Calculated properties

α-aluminium trifluoride [R-3c, #167], gold at an interstitial site | r2SCAN (remark: the guest may have taken a host atom's site) | Q_Bader(Au), q = -1 -0.70 e